amorphous In-Ga-Zn oxide (In:Ga:Zn = 2:3:1), O atom (neighbours Ga at 1.95 Å (which has 5 O), Zn at 1.99 Å (4 O), In at 2.13 Å (6 O); 3.48 Å from the defect) at an O vacancy (charge 0; the missing O was bonded to 1 In and 2 Ga; nearest metals In at 1.4 Å, Ga at 2.0 Å, Ga at 2.5 Å, Zn at 3.5 Å and Ga at 3.5 Å), 1 eV broadening, energy scale calibrated to ZnO's measured peak / r2SCAN with half a core hole (remark: such values missed their lab check; a learned potential made the glass) / onset of the O K-edge absorption (where the cross-section reaches 0.25 Mb) 531.81 eV / centroid of the O K-edge absorption (over 528 to 548 eV) 538.41 eV / peak energy of the O K-edge absorption (1st of 2 peaks) 534.8 eV / peak energy of the O K-edge absorption (2nd of 2 peaks) 539.3 eV
amorphous GaZnO_x (Ga/Zn = 1/5), O atom (neighbours Zn at 1.83 Å (which has 3 O), Zn at 1.89 Å (5 O), Zn at 1.94 Å (4 O); 3.22 Å from the defect) at an O vacancy (charge +2; the missing O was bonded to 4 Zn; nearest metals Zn at 2.3 Å, Zn at 2.7 Å, Zn at 2.8 Å, Zn at 3.4 Å and Zn at 3.7 Å), 1 eV broadening, energy scale calibrated to ZnO's measured peak / LAK with a full core hole on r2SCAN geometries (remark: such values missed their lab check; a learned potential made the glass) / onset of the O K-edge absorption (where the cross-section reaches 0.25 Mb) 530.82 eV / centroid of the O K-edge absorption (over 528 to 548 eV) 538.43 eV / peak energy of the O K-edge absorption (1st of 3 peaks) 534.9 eV / peak energy of the O K-edge absorption (2nd of 3 peaks) 539.8 eV / peak energy of the O K-edge absorption (3rd of 3 peaks) 544.9 eV
amorphous In-Ga oxide (In:Ga = 1:1), O atom (neighbours Ga at 1.90 Å (which has 4 O), Ga at 1.94 Å (4 O), Ga at 2.03 Å (6 O), In at 2.38 Å (6 O); 3.9 Å from the defect) at an O vacancy (charge +2; the missing O was bonded to 3 Ga; nearest metals Ga at 2.2 Å, Ga at 2.2 Å, Ga at 2.8 Å, Ga at 2.9 Å and Ga at 3.5 Å), 1 eV broadening, energy scale calibrated to ZnO's measured peak / r2SCAN with a full core hole (remark: such values missed their lab check; a learned potential made the glass) / onset of the O K-edge absorption (where the cross-section reaches 0.25 Mb) 532.97 eV / centroid of the O K-edge absorption (over 528 to 548 eV) 538.48 eV / peak energy of the O K-edge absorption (1st of 2 peaks) 535.1 eV / peak energy of the O K-edge absorption (2nd of 2 peaks) 537.6 eV
amorphous indium gallium zinc oxide with an atomic ratio of In:Ga:Zn = 2:1:3, O atom (neighbours Ga at 1.87 Å (which has 4 O), Zn at 2.03 Å (4 O), In at 2.06 Å (3 O), Zn at 2.17 Å (4 O); 3.27 Å from the defect) at an O vacancy (charge +2; the missing O was bonded to 2 In and 2 Zn; nearest metals In at 2.4 Å, In at 2.4 Å, Zn at 2.6 Å, Zn at 3.4 Å and Zn at 3.5 Å), 1 eV broadening, energy scale calibrated to ZnO's measured peak / r2SCAN with a full core hole (remark: such values missed their lab check; a learned potential made the glass) / onset of the O K-edge absorption (where the cross-section reaches 0.25 Mb) 530.97 eV / centroid of the O K-edge absorption (over 528 to 548 eV) 538.60 eV / peak energy of the O K-edge absorption (1st of 4 peaks) 531.4 eV / peak energy of the O K-edge absorption (2nd of 4 peaks) 534.3 eV / peak energy of the O K-edge absorption (3rd of 4 peaks) 537.8 eV / peak energy of the O K-edge absorption (4th of 4 peaks) 541.1 eV
amorphous InZnO_x (In/Zn = 1/2), O atom (neighbours Zn at 1.97 Å (which has 4 O), In at 2.06 Å (4 O), Zn at 2.13 Å (4 O), In at 2.28 Å (6 O)), defect-free, quenched sample 5, 1 eV broadening, energy scale calibrated to ZnO's measured peak / r2SCAN with a full core hole (remark: such values missed their lab check; a learned potential made the glass) / onset of the O K-edge absorption (where the cross-section reaches 0.25 Mb) 531.09 eV / centroid of the O K-edge absorption (over 528 to 548 eV) 538.09 eV / peak energy of the O K-edge absorption (1st of 3 peaks) 533.7 eV / peak energy of the O K-edge absorption (2nd of 3 peaks) 536.4 eV / peak energy of the O K-edge absorption (3rd of 3 peaks) 540.9 eV
amorphous indium gallium zinc oxide with an atomic ratio of In:Ga:Zn = 3:2:1, O atom (neighbours Ga at 1.93 Å (which has 4 O), In at 2.18 Å (6 O), In at 2.26 Å (4 O), In at 2.27 Å (6 O); 2.56 Å from the defect) at an O vacancy (charge 0; the missing O was bonded to 2 In and 1 Ga; nearest metals In at 1.5 Å, In at 1.8 Å, Ga at 2.2 Å, In at 3.6 Å and Ga at 3.7 Å), 1 eV broadening, energy scale calibrated to ZnO's measured peak / r2SCAN with a full core hole (remark: such values missed their lab check; a learned potential made the glass; the structure isn't a minimum in HSE06) / onset of the O K-edge absorption (where the cross-section reaches 0.25 Mb) 531.26 eV / centroid of the O K-edge absorption (over 528 to 548 eV) 538.35 eV / peak energy of the O K-edge absorption (1st of 3 peaks) 533.9 eV / peak energy of the O K-edge absorption (2nd of 3 peaks) 538.1 eV / peak energy of the O K-edge absorption (3rd of 3 peaks) 542.3 eV
amorphous InZnO_x (In/Zn = 2/1), O atom (neighbours Zn at 1.90 Å (which has 4 O), In at 2.10 Å (5 O), In at 2.15 Å (6 O)), defect-free, quenched sample 2, 1 eV broadening, energy scale calibrated to ZnO's measured peak / r2SCAN with half a core hole (remark: such values missed their lab check; a learned potential made the glass) / onset of the O K-edge absorption (where the cross-section reaches 0.25 Mb) 531.23 eV / centroid of the O K-edge absorption (over 528 to 548 eV) 538.08 eV / peak energy of the O K-edge absorption (1st of 2 peaks) 534.0 eV / peak energy of the O K-edge absorption (2nd of 2 peaks) 537.6 eV
amorphous indium gallium zinc oxide with an atomic ratio of In:Ga:Zn = 1:3:6, O atom (neighbours Ga at 1.86 Å (which has 4 O), Ga at 1.88 Å (4 O), Zn at 1.90 Å (4 O)), defect-free, quenched sample 5, 1 eV broadening, energy scale calibrated to ZnO's measured peak / r2SCAN with half a core hole (remark: such values missed their lab check; a learned potential made the glass) / onset of the O K-edge absorption (where the cross-section reaches 0.25 Mb) 532.77 eV / centroid of the O K-edge absorption (over 528 to 548 eV) 539.08 eV / peak energy of the O K-edge absorption (1st of 2 peaks) 536.8 eV / peak energy of the O K-edge absorption (2nd of 2 peaks) 546.3 eV